Relaxed structures from a DFT study of the reaction Si3H8(g) → SiH(SiH3)2* + H* (dissociative adsorption; SiH(SiH3)2 goes to the Ge rest atom and H to the Ge adatom) at an adatom and the nearest rest atom (bare Ge and bare Ge) on clean Ge(111)-2×2 with adatoms

They can include metastable forms and reference structures, such as a clean host or a free molecule. Learned potentials proposed many of the starting structures, and made any amorphous part.

A slab (Ge99H20Si3), relaxed in r2SCAN+rVV10 with the first 36 atoms held:
122
Lattice="13.8573 0 0 6.9286 12.0007 0 0 0 32.5" pbc="T T F"
H 0 0 6
H 6.929 0 6
H 3.464 2 6
H 10.393 2 6
H 6.929 4 6
H 13.857 4 6
H 3.464 6 6
H 10.393 6 6
H 6.929 8.001 6
H 13.857 8.001 6
H 10.393 10.001 6
H 17.322 10.001 6
Ge 0 0 7.54
Ge 6.929 0 7.54
Ge 3.464 2 7.54
Ge 10.393 2 7.54
Ge 6.929 4 7.54
Ge 13.857 4 7.54
Ge 3.464 6 7.54
Ge 10.393 6 7.54
Ge 6.929 8.001 7.54
Ge 13.857 8.001 7.54
Ge 10.393 10.001 7.54
Ge 17.322 10.001 7.54
Ge 2.309 0 8.357
Ge 9.238 0 8.357
Ge 5.774 2 8.357
Ge 12.703 2 8.357
Ge 2.309 4 8.357
Ge 9.238 4 8.357
Ge 5.774 6 8.357
Ge 12.703 6 8.357
Ge 9.238 8.001 8.357
Ge 16.167 8.001 8.357
Ge 5.774 10.001 8.357
Ge 12.703 10.001 8.357
Ge 2.304 0.008 10.807
Ge 5.774 2.001 10.76
Ge 12.712 2.001 10.808
Ge 2.306 3.993 10.808
Ge 9.234 4.009 10.807
Ge 5.782 6.001 10.808
Ge 12.702 6.001 10.759
Ge 9.233 7.993 10.808
Ge 16.163 8.008 10.807
Ge 5.773 10.001 10.759
Ge 12.711 10.001 10.808
Ge 16.162 11.994 10.808
Ge 4.63 0.02 11.595
Ge 8.061 2.001 11.596
Ge 4.631 3.98 11.598
Ge 11.56 4.02 11.597
Ge 14.989 6 11.595
Ge 4.631 8.02 11.596
Ge 11.559 7.98 11.595
Ge 8.06 10 11.595
Ge 18.489 11.981 11.595
Ge 1.155 2 11.67
Ge 8.083 6 11.671
Ge 15.013 10 11.667
Ge 4.658 0.074 14.046
Ge 7.998 2.003 14.047
Ge 11.59 4.074 14.048
Ge 14.925 6.001 14.045
Ge 11.589 7.926 14.045
Ge 18.518 8.075 14.047
Ge 7.995 10.001 14.046
Ge 18.521 11.927 14.046
Ge 15.011 2.002 14.146
Ge 4.661 3.928 14.05
Ge 8.083 6.002 14.147
Ge 15.013 10.001 14.14
Ge 10.394 1.997 14.475
Ge 17.319 6.001 14.476
Ge 10.39 9.997 14.473
Ge 0.005 0.007 15.004
Ge 3.456 2 15.004
Ge 6.933 4.007 15.007
Ge 13.862 3.994 15.004
Ge 10.386 6 15.003
Ge 6.931 7.994 15.003
Ge 13.861 8.008 14.999
Ge 17.314 10.002 15.001
Ge 13.861 11.994 14.991
Ge 10.395 2.024 16.866
Ge 17.315 6.019 16.865
Ge 10.384 10.019 16.864
Ge 6.852 0.136 17.487
Ge 3.622 2.01 17.507
Ge 6.846 3.868 17.511
Ge 13.777 4.152 17.508
Ge 10.562 6.011 17.505
Ge 13.767 7.862 17.5
Ge 6.843 8.149 17.506
Ge 17.489 10.014 17.503
Ge 20.698 11.861 17.507
Ge 9.294 0.104 18.02
Ge 12.599 2.006 18.03
Ge 9.293 3.92 18.039
Ge 16.224 4.105 18.037
Ge 5.66 6.007 18.034
Ge 16.212 7.928 18.024
Ge 9.29 8.099 18.024
Ge 12.591 10.002 18.02
Ge 9.288 11.917 18.04
Ge 5.778 1.988 18.726
Ge 12.704 6.006 18.762
Ge 19.63 10.003 18.762
Ge 10.391 2.005 19.462
Ge 17.319 6.015 19.461
Ge 10.401 10.001 19.459
H 14.45 11.388 20.545
H 7.878 2.751 21.233
H 4.884 4.373 21.297
H 3.807 2.22 21.466
H 12.255 11.443 21.536
Si 13.682 11.801 21.751
Si 4.823 3.111 22.084
Si 6.934 2.098 22.18
H 14.184 11.008 22.905
H 7.496 2.29 23.55
H 4.358 3.458 23.455

A slab (Ge99H20Si3), relaxed in r2SCAN+rVV10 with the first 36 atoms held:
122
Lattice="13.8573 0 0 6.9286 12.0007 0 0 0 32.5" pbc="T T F"
H 0 0 6
H 6.929 0 6
H 3.464 2 6
H 10.393 2 6
H 6.929 4 6
H 13.857 4 6
H 3.464 6 6
H 10.393 6 6
H 6.929 8.001 6
H 13.857 8.001 6
H 10.393 10.001 6
H 17.322 10.001 6
Ge 0 0 7.54
Ge 6.929 0 7.54
Ge 3.464 2 7.54
Ge 10.393 2 7.54
Ge 6.929 4 7.54
Ge 13.857 4 7.54
Ge 3.464 6 7.54
Ge 10.393 6 7.54
Ge 6.929 8.001 7.54
Ge 13.857 8.001 7.54
Ge 10.393 10.001 7.54
Ge 17.322 10.001 7.54
Ge 2.309 0 8.357
Ge 9.238 0 8.357
Ge 5.774 2 8.357
Ge 12.703 2 8.357
Ge 2.309 4 8.357
Ge 9.238 4 8.357
Ge 5.774 6 8.357
Ge 12.703 6 8.357
Ge 9.238 8.001 8.357
Ge 16.167 8.001 8.357
Ge 5.774 10.001 8.357
Ge 12.703 10.001 8.357
Ge 2.305 0.008 10.808
Ge 5.774 2 10.76
Ge 12.712 2.001 10.808
Ge 2.305 3.993 10.808
Ge 9.234 4.008 10.808
Ge 5.783 6 10.808
Ge 12.702 6 10.759
Ge 9.234 7.993 10.807
Ge 16.163 8.009 10.807
Ge 5.774 10.001 10.759
Ge 12.711 10.002 10.808
Ge 16.162 11.994 10.808
Ge 4.631 0.02 11.598
Ge 8.061 2 11.597
Ge 4.631 3.979 11.596
Ge 11.56 4.019 11.596
Ge 14.989 6 11.594
Ge 4.631 8.02 11.595
Ge 11.56 7.98 11.594
Ge 8.062 10 11.595
Ge 18.489 11.98 11.595
Ge 1.155 2 11.67
Ge 8.084 5.999 11.67
Ge 15.012 10.001 11.669
Ge 4.661 0.075 14.049
Ge 7.998 2.002 14.048
Ge 4.661 3.927 14.047
Ge 11.59 4.075 14.048
Ge 14.925 6.003 14.044
Ge 11.591 7.927 14.045
Ge 18.518 8.077 14.046
Ge 7.998 10.002 14.044
Ge 18.521 11.926 14.044
Ge 1.155 2.002 14.146
Ge 8.083 6.001 14.146
Ge 15.012 10.002 14.144
Ge 10.395 1.996 14.473
Ge 17.32 6.001 14.471
Ge 10.392 9.999 14.475
Ge 0.005 0.007 15.002
Ge 3.457 2.001 15.006
Ge 6.932 4.007 15.004
Ge 13.862 3.995 15.002
Ge 10.387 6.001 15.002
Ge 6.932 7.995 15
Ge 13.861 8.008 15.001
Ge 17.314 10.002 15.002
Ge 13.861 11.994 15.003
Ge 10.388 2.02 16.864
Ge 17.311 6.018 16.861
Ge 10.389 10.021 16.868
Ge 6.844 0.151 17.506
Ge 3.631 2.013 17.51
Ge 6.838 3.862 17.506
Ge 13.774 4.154 17.505
Ge 10.558 6.011 17.502
Ge 13.765 7.863 17.504
Ge 6.842 8.151 17.499
Ge 17.489 10.015 17.504
Ge 20.697 11.861 17.504
Ge 9.291 0.105 18.029
Ge 12.599 2.007 18.022
Ge 9.289 3.919 18.027
Ge 16.222 4.105 18.028
Ge 5.66 6.006 18.022
Ge 16.213 7.925 18.025
Ge 9.289 8.099 18.023
Ge 12.593 10.007 18.028
Ge 9.287 11.921 18.033
Ge 5.775 2.001 18.764
Ge 12.698 6.006 18.763
Ge 5.774 10.002 18.761
Ge 10.399 2.011 19.458
Ge 17.322 6.015 19.455
Ge 10.389 10.002 19.462
H 7.815 6.044 20.004
H 9.985 5.793 21.03
Si 8.521 5.816 21.294
H 8.125 2.658 21.423
H 4.741 4.214 21.36
H 8.208 6.959 22.19
Si 7.767 3.828 22.271
Si 5.458 3.892 22.624
H 4.951 2.596 23.139
H 8.447 3.662 23.585
H 5.149 4.955 23.615

A slab (Ge99H20Si3), relaxed in r2SCAN+rVV10 with the first 36 atoms held:
122
Lattice="13.8573 0 0 6.9286 12.0007 0 0 0 32.5" pbc="T T F"
H 0 0 6
H 6.929 0 6
H 3.464 2 6
H 10.393 2 6
H 6.929 4 6
H 13.857 4 6
H 3.464 6 6
H 10.393 6 6
H 6.929 8.001 6
H 13.857 8.001 6
H 10.393 10.001 6
H 17.322 10.001 6
Ge 0 0 7.54
Ge 6.929 0 7.54
Ge 3.464 2 7.54
Ge 10.393 2 7.54
Ge 6.929 4 7.54
Ge 13.857 4 7.54
Ge 3.464 6 7.54
Ge 10.393 6 7.54
Ge 6.929 8.001 7.54
Ge 13.857 8.001 7.54
Ge 10.393 10.001 7.54
Ge 17.322 10.001 7.54
Ge 2.309 0 8.357
Ge 9.238 0 8.357
Ge 5.774 2 8.357
Ge 12.703 2 8.357
Ge 2.309 4 8.357
Ge 9.238 4 8.357
Ge 5.774 6 8.357
Ge 12.703 6 8.357
Ge 9.238 8.001 8.357
Ge 16.167 8.001 8.357
Ge 5.774 10.001 8.357
Ge 12.703 10.001 8.357
Ge 2.303 0.008 10.807
Ge 5.772 2.001 10.76
Ge 12.708 2.001 10.806
Ge 9.232 4.009 10.807
Ge 16.161 3.994 10.807
Ge 5.782 6.002 10.807
Ge 12.702 6.001 10.76
Ge 9.233 7.994 10.807
Ge 16.162 8.009 10.807
Ge 5.773 10.001 10.76
Ge 12.71 10.001 10.807
Ge 16.161 11.993 10.807
Ge 4.63 0.019 11.595
Ge 8.059 2 11.594
Ge 4.63 3.981 11.594
Ge 11.558 4.021 11.595
Ge 14.989 6.001 11.596
Ge 4.63 8.02 11.597
Ge 11.559 7.981 11.596
Ge 8.06 10 11.596
Ge 18.487 11.98 11.595
Ge 15.009 2 11.665
Ge 8.083 6.001 11.669
Ge 15.011 10 11.669
Ge 4.659 0.074 14.046
Ge 7.998 2.002 14.044
Ge 4.661 3.928 14.044
Ge 11.587 4.076 14.046
Ge 14.925 6.003 14.048
Ge 11.59 7.927 14.048
Ge 18.517 8.075 14.048
Ge 7.996 10.002 14.048
Ge 18.518 11.926 14.045
Ge 15.005 2.002 14.138
Ge 8.082 6.004 14.143
Ge 15.01 10.002 14.144
Ge 10.393 1.998 14.472
Ge 3.464 5.999 14.477
Ge 10.392 9.999 14.476
Ge 13.859 0.007 15.001
Ge 3.45 2.001 14.988
Ge 6.933 4.009 14.997
Ge 13.859 3.996 15
Ge 10.383 6.001 15.003
Ge 6.931 7.995 15.005
Ge 13.86 8.008 15.004
Ge 17.312 10.001 15.003
Ge 13.861 11.995 14.999
Ge 10.386 2.018 16.86
Ge 17.317 6.022 16.869
Ge 10.387 10.016 16.868
Ge 6.844 0.149 17.501
Ge 3.616 2.012 17.484
Ge 6.839 3.864 17.495
Ge 13.77 4.154 17.503
Ge 10.557 6.011 17.506
Ge 13.766 7.861 17.507
Ge 6.842 8.152 17.509
Ge 17.487 10.01 17.506
Ge 20.693 11.861 17.503
Ge 9.292 0.102 18.023
Ge 12.594 2.008 18.023
Ge 9.286 3.917 18.028
Ge 16.216 4.101 18.023
Ge 5.667 6.005 18.033
Ge 16.214 7.92 18.035
Ge 9.289 8.101 18.03
Ge 12.595 10.007 18.031
Ge 9.283 11.92 18.026
Ge 5.754 2.005 18.726
Ge 12.699 6.003 18.763
Ge 19.627 10.007 18.764
Ge 10.399 2.008 19.455
Ge 3.465 5.999 19.463
Ge 10.39 10.011 19.46
H 7.414 4.243 20.727
H 7.547 0.623 20.967
H 5.261 3.685 21.693
Si 6.731 3.607 21.886
Si 7.495 1.418 22.222
H 10.493 2.461 22.481
H 7.08 4.395 23.102
H 10.288 0.161 23.159
H 6.575 0.722 23.165
Si 9.622 1.488 23.198
H 9.512 1.934 24.611
